With DFT-PBEsol, we obtain for a substitutional As impurity at the O site (site 7 of 8) in AgNb3O8 [Cm] (site fraction 1/24) a doped-site bond distance d_avg, averaged over the 3 nearest neighbours of 2.317 angstrom and a change in cell volume per atom of 3.311 %.
Calculations on Si substituting for Ga (3-fold site) in GaB3N2P2 [Cm] (1 in 4) with r2SCAN+D3(BJ) yield a doped-site bond distance d_avg, averaged over the 3 nearest neighbours of 1.810 angstrom and a change in cell volume per atom of -0.979 %.
With r2SCAN+D3(BJ), we obtain for Br substituting for S in BSF [P21/m] (1 in 16) (remark: doubtful: the k-mesh, or the interpolation on it, may be too coarse) a doped-site bond distance d_avg, averaged over the 3 nearest neighbours of 2.347 angstrom.
Calculations on a substitutional Fe impurity at the Te site (site 3 of 3) in α-As2Te3 (site fraction 1/18) with r2SCAN+rVV10 yield a doped-site bond distance d_avg, averaged over the 3 nearest neighbours of 2.526 angstrom and a change in cell volume per atom of -3.087 %.
With r2SCAN+rVV10, we obtain for a substitutional Fe impurity at the Se site (site 1 of 2) in β-SeO2 [Pmc21] (12.5% Fe doping) a doped-site bond distance d_avg, averaged over the 3 nearest neighbours of 1.899 angstrom and a change in cell volume per atom of -1.152 %.
With DFT-r2SCAN, we obtain for a substitutional Te impurity at the Sb site in Ca2Au2PSb [P3m1] (site fraction 1/9) a doped-site bond distance d_avg, averaged over the 3 nearest neighbours of 2.989 angstrom and a change in cell volume per atom of -0.585 %.
Calculations on a substitutional Bi impurity at the Te site (site 4 of 4) in Ga8Te4SeS3 [Pm] (site fraction 1/8) with r2SCAN+D3(BJ) (remark: doubtful: the k-mesh, or the interpolation on it, may be too coarse) yield a doped-site bond distance d_avg, averaged over the 3 nearest neighbours of 2.722 angstrom.
Calculations on a substitutional Ag impurity at the Zn site in MgZnGa [P-6m2] (site fraction 1/12) with DFT-r2SCAN (remark: doubtful: the cell's symmetry or starting geometry may have kept it from a lower structure) yield a doped-site bond distance d_avg, averaged over the 3 nearest neighbours of 2.544 angstrom.
With DFT-r2SCAN, we obtain for Se substituting for O (3-fold site) in CaCuO2 [Cmcm] (1 in 16) a doped-site bond distance d_avg, averaged over the 3 nearest neighbours of 2.351 angstrom and a change in cell volume per atom of 14.97 %.
Calculations on a substitutional N impurity at the O site (next to 2 Ti and 1 W) in WTiO4 [I-4m2] (12.5% N doping) with DFT-r2SCAN yield a doped-site bond distance d_avg, averaged over the 3 nearest neighbours of 1.908 angstrom.
Calculations on a substitutional Ta impurity at the Bi site in Bi4Ge3O12 [I-43d] (site fraction 1/8) with DFT-r2SCAN yield a doped-site bond distance d_avg, averaged over the 3 nearest neighbours of 1.953 angstrom and a change in cell volume per atom of 1.874 %.
With DFT-PBEsol, we obtain for a substitutional Sb impurity at the Ge site (site 6 of 8) in Ge8S3SeTe4 [Cm] (4.17% Sb doping) (remark: doubtful: the k-mesh, or the interpolation on it, may be too coarse) a doped-site bond distance d_avg, averaged over the 3 nearest neighbours of 2.641 angstrom and a change in cell volume per atom of 1.121 %.
Calculations on a substitutional Bi impurity at the Ti site in Ti2GeN [P63/mmc] (25% Bi doping) with DFT-r2SCAN yield a doped-site bond distance d_avg, averaged over the 3 nearest neighbours of 3.015 angstrom and a change in cell volume per atom of 25.16 %.
With DFT-r2SCAN, we obtain for a substitutional Ga impurity at the Zn site in Sr4Zn2AlSi5 [P-6m2] (site fraction 1/6) a doped-site bond distance d_avg, averaged over the 3 nearest neighbours of 2.437 angstrom and a change in cell volume per atom of -0.109 %.
With r2SCAN+D3(BJ), we obtain for P substituting for S in 2H-NbS2 [P63/mmc] (25% P) a doped-site bond distance d_avg, averaged over the 3 nearest neighbours of 2.352 angstrom and a change in cell volume per atom of -1.352 %.
Calculations on Cl substituting for Se (next to 1 Sn and 2 W) in a sheet of W2SnS4Se2 (25% Cl) with DFT-r2SCAN (remark: doubtful: the result may have an error that comes from the set-up or the analysis) yield a doped-site bond distance d_avg, averaged over the 3 nearest neighbours of 2.678 angstrom.
With DFT-r2SCAN, we obtain for a substitutional Br impurity at the S site in In2S2Te [I41md] (site fraction 1/12) a doped-site bond distance d_avg, averaged over the 3 nearest neighbours of 2.998 angstrom and a change in cell volume per atom of 1.336 %.
With r2SCAN+D3(BJ), we obtain for As substituting for Te (site 2 of 3) in 1T'-TaTe2 [C2/m] (1 in 18) a doped-site bond distance d_avg, averaged over the 3 nearest neighbours of 2.615 angstrom.